First-principles data

HSE06 (relaxed in HSE06) run on H interstitial defect in amorphous InGaZnO4, cooling rate = 270 K/ps, mean over sites (remark: a learned potential made the glass; not checked against measurements; only 14 of 32 sites gave a value; in r2SCAN it would probably ionise first at some sites; a larger cell would probably lower r2SCAN's barrier at some sites) finished: lowest single-hop barrier (charge -1, from H on metal to a hydroxyl) = 1.10 eV